Tl2CeP2S7 [P2_1/c] was studied in RPBE (remark: it relaxed far from the starting structure), where its spin contribution to the Ce magnetic moment equals 0.98 Bohr magnetons.